Relaxed structures from a DFT study of Sb on Al's site at the Al core of the 30° Shockley partial in AlSb (F-43m)

They can include metastable forms and reference structures, such as a clean host or a free molecule. Learned potentials proposed many of the starting structures, and made any amorphous part.

The defect in the dipole's cell (Al287Sb289), relaxed in r2SCAN:
576
Lattice="23.3494 -21.4254 1.0394 22.1577 21.4254 -0.9375 0 0 17.4789" pbc="T T T"
Sb 13.612 10.252 -0.396
Al 16.155 11.132 -0.258
Al 31.288 11.154 -0.338
Sb 18.73 6.685 -0.206
Sb 26.318 6.667 -0.162
Al 28.844 7.539 -0.205
Al 21.26 7.564 -0.168
Sb 21.229 10.238 -0.185
Sb 28.794 10.216 -0.229
Al 23.754 11.122 -0.178
Sb 16.183 13.813 -0.232
Al 18.723 14.697 -0.154
Al 26.273 14.686 -0.176
Sb 23.851 3.103 -0.087
Al 18.795 4.013 -0.133
Al 26.362 3.993 -0.112
Sb 23.755 13.797 -0.142
Sb 18.793 17.373 -0.066
Sb 26.299 17.362 -0.095
Al 23.993 0.432 0.046
Al 16.57 0.459 0.049
Al 21.331 18.282 -0.038
Sb 14.116 -0.486 0.137
Al 14.14 -3.167 0.298
Al 29.271 -3.117 0.261
Sb 31.913 -7.562 0.424
Sb 34.469 -3.91 0.421
Al 11.684 -6.865 0.498
Al 34.445 -6.613 0.527
Sb 11.711 -4.235 0.506
Sb 9.132 -7.619 0.639
Al 6.642 -3.149 0.773
Al 37.045 -3.096 0.901
Sb 6.698 -0.457 0.931
Al 4.25 0.487 1.043
Sb 44.906 -0.463 1.161
Al 42.407 0.447 1.221
Sb 4.611 3.143 1.315
Sb 37.221 -0.445 1.351
Al 7.177 4.014 1.393
Sb 35.317 3.09 1.536
Al 37.716 4.083 1.54
Sb 7.239 6.692 1.494
Sb 37.649 6.744 1.636
Al 9.79 7.55 1.704
Sb 12.438 3.075 1.827
Al 32.595 7.652 1.813
Sb 32.563 10.307 1.821
Al 12.344 11.173 1.765
Sb 14.911 6.684 1.871
Sb 17.43 10.246 1.94
Sb 10.436 -0.67 1.996
Al 14.965 4.007 1.956
Sb 22.526 6.671 2.025
Sb 30.122 6.653 1.975
Al 17.448 7.569 1.965
Al 25.048 7.554 2.018
Sb 25.012 10.228 2.003
Al 19.964 11.129 1.998
Al 27.531 11.11 1.959
Sb 19.978 13.806 2.034
Sb 27.521 13.782 1.991
Sb 32.727 -0.452 2.129
Sb 20.068 3.115 2.074
Sb 27.615 3.099 2.074
Al 22.59 3.998 2.09
Al 30.122 3.968 2.053
Al 22.506 14.697 2.052
Sb 22.561 17.373 2.141
Al 25.084 18.28 2.117
Sb 25.293 -0.464 2.225
Al 20.234 0.448 2.248
Al 27.804 0.427 2.192
Al 22.93 -17.391 2.347
Sb 17.727 -0.447 2.294
Al 12.819 0.449 2.254
Sb 20.414 -18.298 2.373
Sb 22.999 -14.715 2.433
Al 25.525 -13.824 2.447
Al 22.991 -6.689 2.448
Sb 22.924 -4.016 2.377
Al 17.877 -3.119 2.404
Al 25.445 -3.135 2.385
Al 17.996 -13.796 2.488
Sb 17.991 -11.126 2.523
Sb 25.549 -11.147 2.48
Al 28.081 -10.262 2.53
Al 20.504 -10.244 2.477
Sb 20.473 -7.572 2.463
Sb 28.072 -7.586 2.502
Al 15.422 -6.7 2.546
Sb 15.376 -4.026 2.497
Sb 30.561 -4.017 2.488
Al 33.089 -3.079 2.536
Al 30.606 -6.692 2.583
Al 10.398 -3.284 2.619
Al 35.075 0.666 2.587
Sb 33.167 -11.179 2.692
Al 12.941 -10.283 2.669
Sb 12.923 -7.62 2.708
Sb 35.717 -7.556 2.744
Al 7.871 -6.755 2.843
Sb 7.884 -4.091 2.906
Al 38.268 -6.708 2.986
Al 8.162 0.459 3
Sb 38.33 -4.031 3.075
Al 40.891 -3.146 3.167
Sb 3.084 -0.462 3.236
Al 0.591 0.458 3.296
Sb 41.161 -0.476 3.39
Al 38.663 0.391 3.488
Sb 8.502 3.084 3.562
Sb 38.829 3.095 3.721
Sb 33.73 4.245 3.762
Al 11.078 3.913 3.945
Sb 11.075 6.617 3.918
Al 36.465 7.674 3.851
Sb 33.901 7.131 4.048
Al 13.61 7.555 4.033
Sb 13.612 10.249 3.975
Al 31.305 11.142 4.038
Al 28.833 7.562 4.144
Sb 28.796 10.235 4.134
Al 16.153 11.134 4.115
Sb 16.176 13.816 4.145
Sb 16.251 3.114 4.181
Al 18.785 4.002 4.24
Sb 18.723 6.676 4.165
Sb 26.318 6.67 4.201
Al 21.254 7.56 4.203
Sb 21.23 10.235 4.184
Al 23.756 11.124 4.191
Sb 23.767 13.802 4.225
Al 18.715 14.699 4.222
Al 26.288 14.694 4.192
Sb 31.098 2.936 4.299
Sb 23.86 3.108 4.285
Al 26.37 3.995 4.264
Sb 18.774 17.375 4.318
Sb 26.342 17.375 4.27
Al 21.31 18.28 4.339
Sb 28.964 -0.531 4.424
Sb 21.533 -0.45 4.421
Al 31.457 0.309 4.357
Al 24.036 0.439 4.403
Al 16.404 0.451 4.447
Sb 24.17 -18.29 4.529
Al 26.705 -17.385 4.548
Al 19.168 -17.399 4.58
Sb 26.784 -14.709 4.637
Al 21.737 -13.825 4.626
Sb 24.246 -7.595 4.644
Sb 26.7 -4.058 4.594
Sb 19.154 -4.005 4.586
Al 29.222 -3.177 4.642
Al 21.663 -3.119 4.555
Sb 13.876 -0.469 4.564
Sb 19.221 -14.72 4.661
Al 29.322 -13.823 4.709
Sb 21.749 -11.15 4.662
Sb 29.361 -11.141 4.73
Al 24.272 -10.266 4.662
Al 16.754 -10.213 4.718
Sb 16.713 -7.553 4.717
Al 19.223 -6.673 4.651
Al 26.773 -6.723 4.674
Al 14.097 -3.139 4.673
Sb 14.255 -11.108 4.816
Sb 31.916 -7.558 4.795
Sb 34.481 -3.907 4.784
Al 31.901 -10.252 4.852
Al 11.625 -6.696 4.876
Al 34.451 -6.613 4.893
Sb 11.589 -3.998 4.891
Sb 9.127 -7.615 5.013
Al 6.708 -3.155 5.137
Sb 6.978 -0.472 5.24
Al 35.096 0.696 5.193
Al 37.063 -3.094 5.254
Al 4.448 0.455 5.373
Sb 44.825 -0.463 5.557
Al 42.328 0.45 5.631
Sb 37.427 -0.462 5.704
Sb 4.642 3.127 5.675
Al 7.197 4.004 5.743
Al 37.591 4.104 5.884
Sb 7.251 6.686 5.852
Sb 37.648 6.757 6.024
Sb 35.088 3.237 6.07
Al 9.797 7.55 6.066
Al 12.345 11.176 6.133
Sb 12.399 3.049 6.219
Sb 14.899 6.665 6.246
Sb 32.548 10.318 6.234
Al 14.944 3.982 6.335
Sb 30.079 6.674 6.327
Al 17.439 7.557 6.336
Al 32.555 7.667 6.261
Sb 17.428 10.236 6.307
Al 27.528 11.106 6.33
Sb 20.072 3.114 6.442
Al 30.033 3.998 6.436
Sb 22.526 6.671 6.394
Al 25.048 7.553 6.385
Sb 25.01 10.226 6.372
Al 19.963 11.123 6.366
Sb 19.983 13.8 6.399
Sb 27.515 13.777 6.366
Al 22.511 14.696 6.417
Sb 32.958 -0.4 6.481
Sb 27.552 3.099 6.492
Al 22.591 3.998 6.461
Sb 22.57 17.373 6.499
Al 25.093 18.285 6.471
Sb 17.756 -0.455 6.596
Sb 25.255 -0.471 6.622
Al 20.256 0.446 6.581
Al 27.752 0.427 6.594
Al 22.916 -17.389 6.725
Sb 20.394 -18.297 6.756
Sb 22.991 -14.713 6.806
Al 25.518 -13.816 6.821
Sb 20.468 -7.574 6.842
Al 22.987 -6.693 6.825
Sb 15.376 -4.035 6.841
Sb 22.916 -4.021 6.757
Al 17.877 -3.125 6.76
Al 25.436 -3.14 6.761
Al 12.665 0.431 6.806
Al 17.999 -13.795 6.866
Sb 17.984 -11.125 6.9
Sb 25.549 -11.14 6.851
Al 28.083 -10.254 6.905
Al 20.5 -10.246 6.854
Sb 28.081 -7.576 6.873
Al 15.425 -6.707 6.904
Sb 30.587 -3.997 6.853
Al 33.123 -3.05 6.898
Al 12.933 -10.295 7.001
Sb 12.923 -7.631 7.004
Al 30.618 -6.678 6.956
Sb 33.169 -11.179 7.06
Sb 35.712 -7.552 7.116
Al 7.865 -6.764 7.222
Al 10.373 -3.28 7.194
Sb 7.862 -4.104 7.312
Al 38.259 -6.694 7.361
Sb 38.305 -4.011 7.463
Al 40.865 -3.131 7.549
Sb 3.129 -0.455 7.527
Al 0.63 0.458 7.611
Al 8.004 0.487 7.556
Sb 10.37 -0.662 7.81
Sb 41.057 -0.453 7.811
Al 38.551 0.478 7.951
Sb 8.466 3.115 7.951
Sb 38.753 3.158 8.083
Al 36.366 7.624 8.223
Al 11.056 3.929 8.325
Al 33.821 4.076 8.302
Sb 11.067 6.628 8.291
Sb 13.613 10.252 8.343
Sb 33.854 6.741 8.368
Al 13.606 7.558 8.402
Al 31.277 11.167 8.425
Sb 16.272 3.115 8.549
Sb 18.73 6.683 8.535
Al 28.815 7.555 8.518
Sb 28.783 10.227 8.51
Al 16.155 11.133 8.48
Sb 16.184 13.815 8.505
Al 31.592 0.468 8.622
Sb 31.364 3.131 8.566
Al 18.796 4.012 8.609
Sb 26.299 6.668 8.579
Al 21.26 7.563 8.573
Sb 21.23 10.237 8.555
Al 23.755 11.121 8.562
Sb 23.756 13.797 8.596
Al 18.723 14.699 8.584
Al 26.274 14.686 8.564
Sb 26.3 17.362 8.643
Sb 23.823 3.099 8.677
Al 26.322 3.994 8.667
Sb 18.792 17.376 8.672
Al 21.33 18.283 8.7
Sb 21.477 -0.458 8.805
Sb 29.087 -0.455 8.754
Al 23.988 0.429 8.79
Al 16.571 0.459 8.79
Sb 24.18 -18.291 8.889
Al 19.128 -17.391 8.945
Al 26.716 -17.388 8.904
Al 21.639 -3.127 8.927
Sb 14.116 -0.486 8.877
Sb 19.22 -14.713 9.039
Sb 26.788 -14.712 8.998
Al 21.739 -13.821 9.001
Sb 21.758 -11.144 9.034
Al 24.28 -10.254 9.034
Sb 24.265 -7.579 9.014
Al 19.193 -6.69 9.024
Al 26.793 -6.693 9.042
Sb 19.126 -4.016 8.959
Sb 26.738 -4.018 8.961
Al 14.14 -3.167 9.04
Al 29.267 -3.121 9
Al 29.329 -13.835 9.072
Sb 29.362 -11.151 9.098
Al 16.709 -10.254 9.093
Sb 16.678 -7.581 9.091
Sb 14.189 -11.134 9.19
Al 31.901 -10.258 9.221
Sb 31.912 -7.564 9.167
Al 11.683 -6.866 9.238
Sb 11.711 -4.236 9.248
Sb 34.464 -3.913 9.162
Al 34.445 -6.616 9.268
Sb 9.129 -7.609 9.392
Al 6.643 -3.15 9.512
Al 37.027 -3.067 9.646
Sb 6.7 -0.457 9.67
Al 4.252 0.486 9.781
Sb 44.901 -0.461 9.9
Al 42.401 0.448 9.961
Sb 37.196 -0.406 10.095
Sb 4.618 3.142 10.052
Al 7.183 4.013 10.131
Sb 7.242 6.692 10.233
Al 37.569 4.08 10.32
Sb 37.621 6.742 10.386
Al 9.792 7.55 10.443
Sb 35.061 3.249 10.482
Al 12.346 11.173 10.504
Sb 12.437 3.075 10.566
Sb 14.911 6.684 10.611
Al 32.578 7.627 10.559
Sb 32.562 10.287 10.571
Sb 10.437 -0.67 10.735
Al 14.964 4.007 10.695
Sb 30.089 6.679 10.693
Al 17.448 7.569 10.705
Sb 17.43 10.246 10.677
Sb 25.009 10.23 10.746
Al 19.964 11.129 10.736
Al 27.527 11.112 10.704
Sb 27.519 13.785 10.733
Sb 20.056 3.113 10.823
Sb 27.638 3.106 10.828
Al 22.574 3.999 10.848
Al 30.144 4.003 10.779
Sb 22.522 6.671 10.77
Al 25.044 7.557 10.764
Sb 19.979 13.806 10.771
Al 22.507 14.697 10.791
Sb 32.735 -0.455 10.861
Al 27.807 0.434 10.932
Sb 22.562 17.373 10.878
Al 25.085 18.279 10.856
Sb 17.724 -0.451 11.036
Sb 25.296 -0.46 10.968
Al 12.819 0.449 10.994
Al 20.231 0.445 10.991
Sb 20.391 -18.295 11.105
Al 22.915 -17.39 11.081
Sb 22.926 -4.016 11.118
Al 17.873 -3.124 11.146
Al 25.448 -3.13 11.126
Sb 22.997 -14.715 11.175
Al 17.974 -13.804 11.236
Al 25.524 -13.823 11.188
Sb 25.549 -11.146 11.221
Al 20.494 -10.249 11.219
Sb 20.47 -7.576 11.204
Sb 28.073 -7.583 11.243
Al 22.99 -6.689 11.189
Sb 15.373 -4.032 11.239
Sb 30.563 -4.012 11.226
Sb 17.977 -11.134 11.266
Al 28.081 -10.26 11.271
Al 15.418 -6.707 11.288
Al 30.606 -6.689 11.325
Al 33.089 -3.078 11.276
Al 35.053 0.719 11.338
Sb 33.169 -11.179 11.432
Al 12.932 -10.288 11.411
Sb 12.919 -7.625 11.449
Al 10.397 -3.284 11.359
Sb 35.718 -7.555 11.484
Al 7.868 -6.747 11.592
Sb 7.882 -4.085 11.65
Al 38.267 -6.7 11.72
Al 8.163 0.459 11.739
Sb 38.327 -4.021 11.806
Al 40.889 -3.143 11.905
Sb 3.085 -0.463 11.974
Al 0.593 0.457 12.033
Sb 41.154 -0.473 12.128
Al 38.657 0.401 12.229
Sb 8.503 3.084 12.301
Sb 38.801 3.104 12.453
Al 36.368 7.611 12.593
Al 11.078 3.913 12.684
Al 33.862 4.181 12.684
Sb 11.076 6.616 12.658
Sb 33.829 6.821 12.739
Sb 13.613 10.249 12.714
Al 13.61 7.555 12.772
Al 31.308 11.135 12.783
Sb 16.243 3.113 12.923
Sb 31.423 3.108 12.941
Sb 18.722 6.677 12.907
Sb 26.319 6.67 12.944
Al 21.254 7.562 12.946
Al 28.834 7.564 12.888
Sb 21.228 10.237 12.925
Sb 28.797 10.236 12.877
Al 16.153 11.134 12.85
Al 23.753 11.126 12.933
Sb 16.177 13.816 12.877
Al 26.287 14.694 12.935
Sb 23.872 3.109 13.03
Al 18.775 4.002 12.985
Al 26.387 3.996 13.011
Sb 23.765 13.803 12.965
Al 18.716 14.698 12.959
Sb 26.341 17.375 13.011
Al 24.036 0.438 13.144
Al 31.52 0.411 13.076
Sb 18.777 17.374 13.053
Al 21.313 18.278 13.076
Sb 21.532 -0.454 13.162
Sb 29.019 -0.46 13.16
Al 16.402 0.45 13.187
Sb 24.178 -18.291 13.252
Al 19.147 -17.398 13.311
Al 26.71 -17.384 13.279
Sb 19.148 -4.019 13.326
Sb 26.73 -4.023 13.333
Al 21.658 -3.125 13.294
Sb 13.874 -0.47 13.304
Sb 19.217 -14.719 13.402
Sb 26.787 -14.708 13.375
Al 21.735 -13.822 13.366
Al 29.325 -13.822 13.447
Sb 21.752 -11.144 13.401
Al 24.277 -10.255 13.401
Sb 24.259 -7.58 13.383
Al 19.208 -6.691 13.391
Al 26.788 -6.696 13.413
Al 14.095 -3.14 13.413
Al 29.256 -3.122 13.377
Sb 29.363 -11.14 13.468
Al 16.72 -10.254 13.463
Sb 16.697 -7.585 13.456
Sb 31.918 -7.556 13.534
Sb 34.484 -3.905 13.524
Sb 14.214 -11.159 13.561
Al 31.903 -10.25 13.591
Al 11.623 -6.697 13.617
Al 34.453 -6.611 13.633
Sb 11.588 -3.999 13.631
Sb 9.128 -7.62 13.755
Al 6.705 -3.149 13.878
Al 37.069 -3.097 13.994
Sb 6.977 -0.468 13.981
Al 35.119 0.722 13.955
Al 4.447 0.457 14.112
Sb 44.829 -0.465 14.294
Sb 37.433 -0.469 14.443
Al 42.332 0.447 14.366
Sb 4.64 3.129 14.411
Al 7.196 4.004 14.481
Sb 7.251 6.686 14.59
Al 37.616 4.086 14.664
Sb 35.119 3.251 14.806
Sb 37.635 6.746 14.754
Al 9.797 7.55 14.805
Al 12.345 11.176 14.873
Sb 12.395 3.049 14.96
Sb 14.897 6.666 14.986
Al 32.589 7.619 14.966
Sb 17.426 10.238 15.046
Sb 32.568 10.28 14.958
Al 14.939 3.982 15.076
Al 30.162 4.004 15.125
Sb 22.531 6.672 15.135
Sb 30.095 6.679 15.068
Al 17.437 7.56 15.075
Al 25.055 7.554 15.129
Sb 25.011 10.227 15.112
Al 19.961 11.124 15.106
Al 27.531 11.102 15.075
Sb 19.981 13.801 15.138
Sb 27.515 13.775 15.108
Sb 32.969 -0.385 15.216
Sb 20.071 3.115 15.179
Sb 27.651 3.108 15.201
Al 22.59 3.999 15.197
Al 22.509 14.696 15.157
Sb 22.569 17.373 15.239
Al 25.092 18.285 15.211
Sb 17.755 -0.456 15.335
Al 20.255 0.446 15.32
Al 27.768 0.435 15.332
Al 22.935 -17.388 15.446
Sb 25.268 -0.462 15.358
Sb 20.422 -18.299 15.462
Sb 22.997 -14.711 15.541
Sb 22.924 -4.016 15.494
Al 17.876 -3.127 15.498
Al 25.445 -3.13 15.499
Al 12.663 0.431 15.546
Al 17.986 -13.8 15.602
Al 25.521 -13.812 15.557
Sb 17.982 -11.13 15.64
Sb 25.553 -11.136 15.588
Al 20.498 -10.246 15.592
Al 28.086 -10.249 15.641
Sb 20.469 -7.573 15.58
Sb 28.085 -7.569 15.611
Al 15.425 -6.711 15.642
Al 22.989 -6.689 15.563
Sb 15.377 -4.038 15.579
Sb 30.593 -3.985 15.591
Al 33.127 -3.037 15.634
Al 12.936 -10.293 15.746
Sb 12.923 -7.631 15.743
Al 30.621 -6.669 15.692
Sb 33.169 -11.18 15.798
Sb 35.713 -7.553 15.856
Al 10.371 -3.278 15.933
Al 7.863 -6.761 15.959
Al 38.263 -6.703 16.097
Sb 7.86 -4.102 16.051
Sb 38.316 -4.026 16.194
Al 40.873 -3.137 16.287
Sb 3.13 -0.455 16.267
Al 0.631 0.458 16.349
Al 8.002 0.488 16.297
Sb 41.067 -0.46 16.549
Sb 10.368 -0.661 16.55
Al 38.563 0.474 16.689
Sb 8.462 3.116 16.692
Sb 38.866 3.147 16.801
Al 33.893 4.041 17.035
Sb 11.066 6.627 17.031
Al 36.371 7.617 16.959
Al 11.053 3.929 17.067
Sb 33.865 6.716 17.118
Al 13.604 7.558 17.142
Sb 16.272 3.115 17.287
Sb 31.412 3.138 17.327
Al 31.604 0.473 17.359
Sb 21.482 -0.454 17.541
Sb 29.096 -0.45 17.495
Sb 24.182 -18.29 17.624
Al 26.716 -17.388 17.641
Al 19.208 -17.389 17.664
Sb 26.789 -14.712 17.735
Al 21.746 -13.815 17.735
Sb 19.129 -4.014 17.696
Sb 26.742 -4.014 17.7
Al 21.642 -3.124 17.664
Sb 19.233 -14.711 17.768
Al 29.329 -13.835 17.81
Sb 29.363 -11.15 17.835
Sb 21.764 -11.139 17.769
Al 16.712 -10.253 17.834
Al 24.286 -10.25 17.771
Sb 16.68 -7.58 17.829
Sb 24.269 -7.575 17.751
Al 19.195 -6.688 17.762
Al 26.797 -6.689 17.781
Sb 14.195 -11.138 17.931
Al 31.901 -10.257 17.958
